{"formula": "BaPdO3", "sg": "C2/m", "case": "(100) facet, thickness t = 14.6 Å", "xc": "GGA-PBEsol", "conduction band minimum below the vacuum level [eV]": 2.44}
{"formula": "InBiTe2", "sg": "R-3m", "case": "(11-20) facet, thickness t = 9.0 Å", "xc": "GGA-PBEsol", "conduction band minimum below the vacuum level [eV]": 4.00}
{"formula": "AuGaTe3", "sg": "P-1", "case": "(010) facet, thickness t = 12.8 Å", "xc": "GGA-PBEsol", "conduction band minimum below the vacuum level [eV]": 4.60}
{"formula": "PbSnSTe", "sg": "Cm", "case": "(010) facet, thickness t = 8.6 Å", "xc": "HISS", "conduction band minimum below the vacuum level [eV]": 3.56}
{"formula": "ordered Sn0.2Ge0.8S0.4Se0.6", "sg": "R3m", "case": "(11-20) facet, thickness t = 3.9 Å", "xc": "r²SCAN", "conduction band minimum below the vacuum level [eV]": 3.85}
{"formula": "ordered Sn0.2Ge0.4Si0.4", "sg": "C2/m", "case": "(110) facet, hydrogen-terminated film, 8.0 Å thick", "xc": "HSE", "conduction band minimum below the vacuum level [eV]": 3.01}
{"formula": "Ca3STe2", "sg": "P-3m1", "case": "(11-20) facet, thickness t = 8.6 Å", "xc": "GGA-PBEsol", "conduction band minimum below the vacuum level [eV]": 2.76}
{"formula": "ordered In0.75Ga0.25As", "sg": "P3m1", "case": "(11-20) facet, thickness t = 8.4 Å", "xc": "HISS+SOC", "conduction band minimum below the vacuum level [eV]": 3.71}
{"formula": "SrMg2I6", "case": "bromine at the iodine position (Br_I) (next to 2 Mg and 1 Sr) in a sheet, substituted fraction x = 1/18", "xc": "HSE", "conduction band minimum below the vacuum level [eV]": 2.61}
{"formula": "K2CdSiTe4", "case": "(100) film, about 13 Å thick (on the ordered crystal's own axes), with S for the outermost Te", "xc": "DFT-LDA", "conduction band minimum below the vacuum level [eV]": 3.55}
{"formula": "MgCu2GeSe4", "sg": "I-42m", "case": "(100) facet, thickness t = 14.3 Å", "xc": "PBEsol+D3", "conduction band minimum below the vacuum level [eV]": 5.00}
{"formula": "ordered Hg0.4Zn0.6Se0.8Te0.2", "sg": "R3m", "case": "(010) facet, thickness t = 4.2 Å", "xc": "r²SCAN", "conduction band minimum below the vacuum level [eV]": 3.81}
{"formula": "Cs2NaMnH6", "sg": "P-3m1", "case": "(11-20) facet, thickness t = 12.4 Å", "xc": "HSE", "conduction band minimum below the vacuum level [eV]": 1.37}
{"formula": "CdGe2O5", "sg": "P-1", "case": "(010) facet, thickness t = 9.9 Å", "xc": "rVV10", "conduction band minimum below the vacuum level [eV]": 5.30}
{"formula": "ordered Mg0.2Cd0.8S0.6Te0.4", "sg": "I-4m2", "case": "(100) facet, thickness t = 6.5 Å", "xc": "AM05", "conduction band minimum below the vacuum level [eV]": 3.79}
{"formula": "Zn2In2O5", "sg": "R3m", "case": "(11-20) surface, 6.9 Å film", "xc": "r²SCAN", "conduction band minimum below the vacuum level [eV]": 4.58}
{"formula": "Hf2TiSe6", "sg": "P-31m", "case": "sheet, number of layers: 4", "xc": "optB86b-vdW", "conduction band minimum below the vacuum level [eV]": 5.42}
{"formula": "BeZn3Se4", "sg": "I-42m", "case": "(100) facet, thickness t = 5.5 Å", "xc": "HSE", "conduction band minimum below the vacuum level [eV]": 4.77}
{"formula": "MgHfN2", "sg": "R-3m", "case": "(10-10) surface, 5.5 Å film", "xc": "HSE03", "conduction band minimum below the vacuum level [eV]": 4.05}
{"formula": "wurtzite-derived Mg2SbN3", "sg": "Cmc2_1", "case": "(100) facet, thickness t = 10.3 Å", "xc": "HSE", "conduction band minimum below the vacuum level [eV]": 2.84}
{"formula": "Li2GeF6", "sg": "P4_2/mnm", "case": "(001) facet, thickness t = 8.8 Å", "xc": "GGA-PBEsol", "conduction band minimum below the vacuum level [eV]": 2.20}
{"formula": "Mg2HgS3", "sg": "Fdd2", "case": "(010) facet, thickness t = 18.2 Å", "xc": "r²SCAN", "conduction band minimum below the vacuum level [eV]": 4.14}
{"formula": "trirutile Ta2VO6", "case": "(100) facet, thickness t = 7.1 Å", "xc": "HSE", "remark": "not the ground state", "conduction band minimum below the vacuum level [eV]": 3.93}
{"formula": "CsBi2F7", "sg": "Cmmm", "case": "(100) facet, thickness t = 14.5 Å", "xc": "OFR2", "conduction band minimum below the vacuum level [eV]": 2.82}